Computed values

| Crystal | Space group | System | Method | Remark | ΔE_sub [eV] |
|---|---|---|---|---|---|
| Ca2RuSi2 | C2/m | Ge substituting for Si (3-fold site), 1 in 12 | vdW-DF3-opt1 | doubtful: it includes the strain energy of another functional's geometry | 0.2 |
| Ta2NiAl3 | R-3m | Pb at the Al position, 1 in 12 | r2SCAN | - | 2.8 |
| Sc4As3Se | Cmmm | S at the Se position, 1 in 4 | PET-OMat-S (machine-learned potential) | - | -0.4 |
| ScFe6Ga6 | C2/m | Si at the Ga position (site 2 of 3), 1 in 12 | HSE06 | doubtful: it includes the strain energy of another functional's geometry | -0.1 |